Simulation summary

Q: What does r2SCAN meta-GGA give for a sheet of InS (+6% biaxial strain in its plane)?
A: The electron affinity is 4.96 eV.

Task: estimate the rev-vdW-DF2 result for 1T-platinum(IV) selenide (-1% biaxial strain in the (0001) plane).
Answer: density of states within about 0.2 eV of the Fermi level 0.211 states/eV per atom, mean Fermi velocity 3.956 10⁵ m/s, energy relative to the unstrained cell 2.258 meV/atom and mean in-plane stress, positive in tension -1.712 GPa